First-principles data

When a neutral oxygen vacancy (site 5 of 5) in monoclinic TaNbO₅ (space group Pm, monoclinic) (28-site supercell) is calculated with LAK (remark: doubtful: the moment doesn't fit the electron count, so bands are partly filled on this k-mesh), the net spin magnetisation per cell is 1.111 μ_B and the largest local magnetic moment (spin contribution) is 0.784 μ_B. When a substitutional manganese impurity in silver (substitution level 1/27) is calculated with DFT (PBEsol) (remark: doubtful), the DOS near EF (about ±0.4 eV) is 0.290 states/eV per atom. We ran DFT (PBEsol) on cubic Ca₃MgF₈ (space group Pm3̄m, cubic) and found that its total (electronic + ionic) dielectric constant is 10. When a neutral tantalum vacancy (site 1 of 4) in monoclinic Ta₇NbC₈ (space group C2/m, monoclinic) (32-atom simulation cell, with respect to the elemental phases) is calculated with PET-OMAD-S (machine-learned potential), the energy of formation is 4.4 eV. We ran DFT (PBE) on monoclinic Zn₆SeTe₅ (space group C2, monoclinic) and found that its hole effective mass mh* harmonically averaged over directions is 0.198 m_0. We ran GFN1-xTB (tight binding) on AlGaPAs (space group Cm) and found that its atomic volume is 22 Å^3/atom. We ran MACE-MPA-0 (machine-learned potential) on a neutral aluminum vacancy (site 1 of 3) in orthorhombic NiAl₅ (space group Cmmm, orthorhombic) (36-site supercell, μ_Al at the Al-rich limit) and found that its energy of formation is 0.1 eV. When an arsenic-for-tellurium substitution in rhombohedral BiSbSe₂Te (space group R3m, rhombohedral) (14.3% As doping) is calculated with PBE+D3(BJ), the a is 4.141 Å, the lattice parameter c is 28.74 Å, the ⟨d⟩ from the doped site to its 6 NNs is 3.001 Å and the atomic volume change ΔΩ/Ω0 is -1.493 %.